First-principles data

| Compound | Symmetry | System | Functional | Result |
|---|---|---|---|---|
| GaSiO2N | C2/m | - | r2SCAN meta-GGA | density 5.08 g/cm³; energy above competing phases 222 meV/atom; cohesive energy 5.45 eV/atom |
| BaGa12O19 | P63mc | - | r2SCAN meta-GGA | density 6.31 g/cm³; energy above competing phases 0 meV/atom; cohesive energy 4.99 eV/atom |
| Zn3Zr2TiN6 | P31m | - | r2SCAN meta-GGA | density 6.01 g/cm³; cohesive energy 5.18 eV/atom |
| Os2Ir3Ga2Al7 | P-4n2 | - | r2SCAN meta-GGA | density 10.48 g/cm³; energy above competing phases 84 meV/atom; cohesive energy 5.54 eV/atom; states at Fermi level 0.03 per eV per atom |
| RhSiSe | P213 | - | r2SCAN+rVV10 | density 6.83 g/cm³; energy above competing phases 267 meV/atom; cohesive energy 4.86 eV/atom; states at Fermi level 0.82 per eV per atom |
| MgVO2 | P4/mmm | - | r2SCAN+U | density 4.56 g/cm³ |
| SnV6O12 | R-3 | - | r2SCAN meta-GGA | density 5.39 g/cm³; energy above competing phases 69 meV/atom; cohesive energy 5.92 eV/atom; states at Fermi level 0.34 per eV per atom |
| TlLaS2 | R-3m | - | r2SCAN+rVV10 | density 5.86 g/cm³; energy above competing phases 5 meV/atom; cohesive energy 4.91 eV/atom |
| La2FeRhO6 | P21/c | - | r2SCAN meta-GGA | density 7.20 g/cm³; energy above competing phases -8 meV/atom; cohesive energy 6.10 eV/atom |
| Ag5Te4 | Pmm2 | - | r2SCAN meta-GGA | density 7.32 g/cm³; energy above competing phases 69 meV/atom; cohesive energy 2.62 eV/atom; states at Fermi level 0.54 per eV per atom |
| Ni4GaGe3 | Pmc21 | - | r2SCAN meta-GGA | density 8.20 g/cm³; energy above competing phases 20 meV/atom; cohesive energy 4.41 eV/atom; states at Fermi level 0.40 per eV per atom |
| Li4Cd2P2Se | P-3m1 | - | r2SCAN+D4 | density 3.91 g/cm³; energy above competing phases 35 meV/atom |
| Hg3CdO4 | P-43m | - | r2SCAN meta-GGA | density 9.25 g/cm³; energy above competing phases 154 meV/atom; states at Fermi level 0.04 per eV per atom |
| YMg9 | P-6m2 | - | r2SCAN meta-GGA | density 2.15 g/cm³; energy above competing phases 64 meV/atom; cohesive energy 1.93 eV/atom; states at Fermi level 0.53 per eV per atom |
| V2Fe3Ge3 | P-31m | - | r2SCAN meta-GGA | density 7.18 g/cm³; cohesive energy 4.46 eV/atom; states at Fermi level 0.356 per eV per atom |
| MgBeC | P4/nmm | - | r2SCAN+rVV10 | density 2.78 g/cm³; energy above competing phases 176 meV/atom; cohesive energy 4.44 eV/atom |
| Li6NiV2O6F3 | P-31m | - | r2SCAN+U | density 3.82 g/cm³; energy above competing phases 36 meV/atom |
| W7N | C2/m | - | r2SCAN meta-GGA | density 18.62 g/cm³; energy above competing phases 75 meV/atom; cohesive energy 7.62 eV/atom; states at Fermi level 0.41 per eV per atom |
| Nb5PS4 | P-6m2 | - | r2SCAN meta-GGA | density 6.59 g/cm³; energy above competing phases 97 meV/atom; cohesive energy 5.81 eV/atom; states at Fermi level 0.56 per eV per atom |
| Y3Ag3Bi4 | P3m1 | nonmagnetic calculation | r2SCAN+rVV10 | density 8.47 g/cm³; cohesive energy 3.79 eV/atom; states at Fermi level 0.147 per eV per atom |
| ScSiS | P3m1 | - | GGA-PBEsol | density 3.22 g/cm³; energy above competing phases 71 meV/atom; states at Fermi level 0.33 per eV per atom |
| Pb4Te3S | R-3m | - | r2SCAN+rVV10 | density 8.07 g/cm³; energy above competing phases 17 meV/atom; cohesive energy 3.39 eV/atom |
| Ga3AlP4 | P-43m | - | r2SCAN meta-GGA | density 3.67 g/cm³; energy above competing phases 3 meV/atom; cohesive energy 3.78 eV/atom |
| Ta2MoFe | Fm-3m | - | r2SCAN meta-GGA | density 13.81 g/cm³; energy above competing phases 56 meV/atom; cohesive energy 6.64 eV/atom; states at Fermi level 0.38 per eV per atom |
| ZrTiNb2O6N2 | P-1 | - | r2SCAN meta-GGA | density 5.73 g/cm³; energy above competing phases 31 meV/atom; cohesive energy 6.89 eV/atom |
| Al2SiSe | I-42d | - | r2SCAN+rVV10 | density 2.87 g/cm³; energy above competing phases 74 meV/atom; cohesive energy 4.11 eV/atom |
| KCd4ScTe6 | P-3m1 | - | r2SCAN meta-GGA | density 5.20 g/cm³; energy above competing phases 28 meV/atom; cohesive energy 2.74 eV/atom |
| PtB5P7O26 | P2 | - | r2SCAN meta-GGA | density 3.31 g/cm³; energy above competing phases 51 meV/atom; cohesive energy 5.72 eV/atom |
| ZrWRe2N6 | R3 | - | r2SCAN meta-GGA | density 10.80 g/cm³; energy above competing phases 310 meV/atom; cohesive energy 6.16 eV/atom; states at Fermi level 0.38 per eV per atom |
| BaLaThCu3Sb4 | I212121 | - | r2SCAN+rVV10 | density 8.08 g/cm³; energy above competing phases 33 meV/atom; cohesive energy 4.46 eV/atom |
| WMoO4 | P21 | - | HSE06 hybrid DFT | density 8.71 g/cm³; energy above competing phases 20 meV/atom |
| LiBTe2 | I-42d | - | r2SCAN meta-GGA | density 4.81 g/cm³; energy above competing phases 174 meV/atom; cohesive energy 3.35 eV/atom |